Task: estimate the r2SCAN meta-GGA result for FeP4Ru [P2/m, no. 10] (-1% biaxial strain in the (001) plane).
Answer: cell volume per atom 13 Å³/atom

Q: What does r2SCAN meta-GGA give for Pd4W [R-3m, no. 166]?
A: The density of electronic states g(E) within roughly 0.2 eV on either side of the Fermi level is 1.086 states/eV per atom, the G_Hill is 32.77 GPa, the aggregate Young's modulus Y (VRH) is 93.41 GPa, the second-order elastic constant C11 is 277.7 GPa, the second-order elastic constant C12 is 241.1 GPa and the second-order elastic constant C13 is 121.1 GPa.

Task: estimate the PET-OMat-S (machine-learned potential) result for AlMo5Nb4 [P4/mmm, no. 123].
Answer: bulk elastic modulus 200 GPa

Q: What does WC give for C40 CrSi2 [P6222, no. 180] (-0.75% biaxial strain in the (0001) plane)?
A: The E_strained − E_unstrained is 1.954 meV/atom and the average in-plane stress (tensile positive) is -3.421 GPa.

Q: What does SevenNet-l3i5 (machine-learned potential) give for Co4RhRu [C2/m, no. 12]?
A: The bulk elastic modulus is 199 GPa.

Q: What does r2SCAN+rVV10 give for BiFeO3 [P4mm, no. 99] (+3% uniaxial strain along [100], other dimensions held)?
A: The electron effective mass m* is 0.34 m₀.

Q: What does rVV10 give for CSe2 [P-3m1, no. 164]?
A: The cell volume per atom is 18 Å³/atom.

Q: What does PET-OMat-S+D3(BJ) (machine-learned potential) give for BrI3Mg4Se2 [Cm, no. 8]?
A: The bulk elastic modulus is 27 GPa.

Q: What does HSE06 hybrid DFT give for HfMgTe4Tl2 [P42/mcm, no. 132] (remark: doubtful: it includes the strain energy of another functional's geometry)?
A: The energy relative to the ordered I-42m structure is 103.7 meV/atom.

Task: estimate the PBEsol+DMFT result for NbTa5 [P-3m1, no. 164].
Answer: largest paramagnetic-state d-shell local moment at long times 0.137 μB, largest instantaneous d-shell magnetic moment 1.732 μB and quasiparticle mass enhancement 1.020

Q: What does r2SCAN meta-GGA give for Cu2ZnGeS4 [Ama2] (-2% biaxial strain in the (001) plane)?
A: The cell volume per atom is 18 Å³/atom.

Task: estimate the DFT-LDA result for SnPbSSe [Pm].
Answer: calculated min. direct gap 0.790 eV